DFT results

At the HSE06+D3(BJ)-ATM level, a free-standing 2D crystal of indium monosulfide (+0.8% in-plane uniaxial strain perpendicular to the shortest lattice vector) shows a valence band maximum below the vacuum level of 7.0 eV.
According to optB88-vdW, In4Se3S (P-6m2, #187) (remark: doubtful: the gap is so narrow that the bands may be inverted) has a hole eff. mass (directional harmonic avg.) of 0.094 m₀.
At the PBE+D3(BJ) level, Al4Te2SeS (P3m1, #156) ((0001) biaxial strain, ε_∥ = +3%, ε_⊥ = 0) shows an average nearest-neighbor distance ⟨d_NN⟩ of 2.547 angstrom, a d_min(Se–first shell) of 2.528 angstrom and a maximum first-shell bond length around selenium of 2.528 angstrom.
According to DFT-PBEsol, MgZn4O5 (C2/m, #12) (-0.5% (001) biaxial strain) has a softest optical mode frequency at q = 0 (negative if unstable) of 123.9 cm⁻¹, an average ε_∞ of 4.895 and a directionally averaged long-wavelength refractive index of 2.212.
At the PET-OMAD-S (machine-learned potential) level, LiLaW2O8 (I-4) (-3% biaxial strain in the (001) plane) shows an atomic volume of 13 Å³ per atom.
According to DFT-PBE, ZnCdO2 (Cm, #8) (+2% (010) biaxial strain) has an atomic volume of 15 Å³ per atom.
At the SevenNet-l3i5 (machine-learned potential) level, Cs2SiSe3 (C2/m, #12) shows an atomic volume of 41 Å³ per atom.
According to DFT (LDA), HfPtS4 (P2/m, #10) (remark: doubtful: it includes the strain energy of another functional's geometry) has a formation enthalpy of -1.0 eV atom⁻¹.
According to PET-OMat-S+D3(BJ) (machine-learned potential), WMo3S8 (Imm2, #44) (+3% (010) biaxial strain) has an elastic strain energy of 25.45 meV/atom and an average in-plane normal stress (+ tensile, − compressive) of 7.427 GPa.
According to PET-OMat-S (machine-learned potential), SnSi5C3Ge3 (P3m1, #156) has a formation enthalpy of 0.2 eV atom⁻¹.
At the PET-MAD-S 1.6 (machine-learned potential) level, TlHgCl3 (Pm-3m, #221) shows a softest optical mode frequency at q = 0 (negative if unstable) of -38.51 cm⁻¹.
At the PBE+D3(BJ) level, TiPtTe4 (P2/m) shows an atomic volume of 25 Å³ per atom.